Task: estimate the r²SCAN+U result for Fe2 O4 Si1 (space group I$\bar{4}$2d).
Answer: maximum local magnetic moment 3.38 μB, net magnetization 0.00 T and energy advantage of parallel spin alignment over the best alternative arrangement -32 meV per magnetic atom
In experiments on Fe2 O4 Si1 (fayalite, Pnma), the ordered moment is 4 μB (for Fe, 10 K, M2 site, neutron diffraction).

Task: estimate the r2SCAN result for B12 H9 Mg1 (space group C2/m).
Answer: ΔE$_{f}$ -0.26 eV per atom